Simulation summary

Formula & Space group & System & Method & Remark & Result \\
\hline
Mg4Nb2O9 & P6_3/m, hexagonal & - & DFT (PBEsol) & - & C33 176.2 GPa; C44 49.70 GPa; ν (Hill average) 0.281; longitudinal wave velocity of the polycrystalline aggregate 7.067 km/s; shear sound speed (polycrystalline) 3.903 km/s; Debye temperature derived from elastic moduli 581.3 K \\
O2Sc2Se & P-3m1, trigonal & - & TASK & - & theoretical VBM–CBM gap 2.01 eV \\
Co4Hf3V & Im-3m, cubic & - & r2SCAN meta-GGA & - & cell volume per atom 15.0 Å³ per atom \\
Ga5N2P3 & Imm2 & - & DFT (PBEsol) & - & bulk elastic modulus 106 GPa \\
Ba2BiCs2Sb & P-4m2, tetragonal & - & PET-MAD-S 1.6 (machine-learned potential) & - & lowest zone-center optical phonon frequency (negative if imaginary) 21.41 cm-1 \\
AuCuS & Cmcm, orthorhombic & - & N12 & - & cell volume per atom 18.2 Å³ per atom \\
At2Zn & P-3m1, trigonal & - & rVV10 & - & electron effective mass 0.08 m_e \\
AsB2N & P-4m2, tetragonal & +0.8% uniaxial strain along [001] & DFT (PBEsol) & without LO-TO splitting & highest-frequency Γ mode without LO–TO splitting 832 cm-1 \\